DFT results

P3$_1$21 Se (10$\bar{1}$0) on an I$\bar{4}$2d MgGeP$_2$ (110) substrate by r2SCAN+rVV10 => work of separation 0.48 J/m², shortest distance across 2.22 Å, interface dipole 0.13 eV
AuPb3 on 3C-SiC(001) by r2SCAN => interface energy 1.62 J/m²
I4$_1$/amd Mo$_2$N (101) on an I$\bar{4}$2m Zr$_3$GeO$_8$ (101) substrate by r2SCAN+rVV10 (remark: this method failed a lab check: work of separation) => work of separation 2.46 J/m²
F$\bar{4}$3m ZnSe (110) on top of Cmc2$_1$ Sr$_2$Nb$_2$O$_7$ (010) by r2SCAN+rVV10 with HSE06 band edges => valence offset (film less substrate) 2.95 eV, conduction offset (film less substrate) 1.24 eV
Mg_Ga at the interface of Al(001) with As-terminated GaAs(001), 1.56×10¹⁴ per cm² by r2SCAN (remark: the reference site may not be converged; an idealized interface; this method failed its lab check on Si and Ge) => segregation energy (from the interior of GaAs) -0.51 eV
Cm ScAl$_3$N$_4$ (010) [wurtzite (11-20)] on top of R$\bar{3}$m GeSb$_2$Te$_4$ (0001) by r2SCAN+rVV10 with HSE06 band edges => valence offset (film less substrate) -1.50 eV
Sn(100) on B-ended Mo2B(001) (CuAl2 structure) by r2SCAN+rVV10 => work of separation 1.76 J/m², work of adhesion (at most twice the metal's surface energy) 1.19 J/m², contact angle 0 degrees, spacing 1.95 Å
boron impurity on the Si site at an abrupt Si(001)/SiO$_2$ interface, 0.42×10¹⁴ per cm² by r2SCAN (remark: an idealized interface; this method failed its lab check) => segregation energy (from the interior of Si) -0.32 eV
I4/mcm Nb$_5$Ge$_3$ (101) on a P4$_2$/mnm TaO$_2$ (100) substrate by r2SCAN+rVV10 => work of separation 2.46 J/m², shortest distance across 1.99 Å, contact potential -0.87 eV
α-FeSi2 on GaN(0001) by r2SCAN with HSE06 band edges (remark: this method failed its lab check) => electron barrier 0.75 eV, hole barrier 2.40 eV
NiAs$_2$ in contact with ZnO (10$\bar{1}$0) by r2SCAN with HSE06 band edges (remark: this method failed its lab check) => electron barrier 0.53 eV, hole barrier 1.97 eV
Fm-3m Li2S(111) on R-3m Sr2NBr(0001) by r2SCAN+rVV10 with HSE06 band edges => valence offset (film less substrate) 0.64 eV, conduction offset (film less substrate) 2.09 eV